Calculated properties

* Sc₃PbC in Pm3̄m: r2SCAN meta-GGA wavelength (dip in reflectance) 440 nm, reflectance (dip in reflectance) 41 %
* Cu₆InO₈ in Fm3̄m: r2SCAN meta-GGA wavelength (dip in reflectance) 620 nm, reflectance (dip in reflectance) 15 %
* Ba₂MgPt₂In₃ in Cm: r2SCAN meta-GGA wavelength (dip in reflectance) 520 nm, reflectance (dip in reflectance) 47 %
* MnAgZn in P4/nmm: r2SCAN meta-GGA wavelength (dip in reflectance) 510 nm, reflectance (dip in reflectance) 47 %
* Ti₃PtC in R3̄c: r2SCAN meta-GGA wavelength (dip in reflectance) 640 nm, reflectance (dip in reflectance) 42 %
* LaCo₃Cu₂ in P6/mmm: r2SCAN meta-GGA wavelength (dip in reflectance) 680 nm, reflectance (dip in reflectance) 55 %
* Ca₂InGa₂ in Cmmm: r2SCAN meta-GGA wavelength (dip in reflectance) 430 nm, reflectance (dip in reflectance) 49 %
* ordered BaMg₀.₅Zn₁.₅In₂ in P4̄m2: r2SCAN meta-GGA wavelength (dip in reflectance) 700 nm, reflectance (dip in reflectance) 52 %
* Sr2Ag3AuSn4 in P-4m2: r2SCAN meta-GGA wavelength (dip in reflectance) 540 nm, reflectance (dip in reflectance) 36 %
* W₂As₃ in C2/m: r2SCAN meta-GGA wavelength (dip in reflectance) 420 nm, reflectance (dip in reflectance) 43 %
* Ni₄AuIn in F4̄3m: r2SCAN meta-GGA wavelength (dip in reflectance) 400 nm, reflectance (dip in reflectance) 40 %
* Ba4SrZn5 in P4/mmm: r2SCAN meta-GGA wavelength (dip in reflectance) 670 nm, reflectance (dip in reflectance) 54 %
* TiFeCoZn in Pmmm: r2SCAN meta-GGA wavelength (dip in reflectance) 630 nm, reflectance (dip in reflectance) 54 %
* Y₂ScHf₃N₆ in C2/m: r2SCAN meta-GGA wavelength (dip in reflectance) 470 nm, reflectance (dip in reflectance) 1 %
* YScMgAg in F4̄3m: r2SCAN meta-GGA wavelength (dip in reflectance) 520 nm, reflectance (dip in reflectance) 37 %
* ZrCuGa2 in P4/mmm: r2SCAN meta-GGA wavelength (dip in reflectance) 630 nm, reflectance (dip in reflectance) 45 %
* NiGeTe₄ in P2/m: r2SCAN+rVV10 wavelength (dip in reflectance) 390 nm, reflectance (dip in reflectance) 43 %
* BaAg3Si in P4/nmm: r2SCAN meta-GGA wavelength (dip in reflectance) 390 nm, reflectance (dip in reflectance) 42 %
* Y₂Fe₃Ni in R3̄m: r2SCAN meta-GGA wavelength (dip in reflectance) 420 nm, reflectance (dip in reflectance) 48 %
* ZrPtZn₂ in F4̄3m: r2SCAN meta-GGA wavelength (dip in reflectance) 400 nm, reflectance (dip in reflectance) 42 %
* Sc₅Ir₆Al in Immm: r2SCAN meta-GGA wavelength (dip in reflectance) 400 nm, reflectance (dip in reflectance) 31 %
* AuSnTe₄ in P2/m: r2SCAN+rVV10 wavelength (dip in reflectance) 480 nm, reflectance (dip in reflectance) 36 %
* Sr₂RhPd₃Bi₄ in P4̄m2: r2SCAN+rVV10 wavelength (dip in reflectance) 530 nm, reflectance (dip in reflectance) 34 %
* SrCa₃Mg₃ in Cmmm: r2SCAN meta-GGA wavelength (dip in reflectance) 420 nm, reflectance (dip in reflectance) 51 %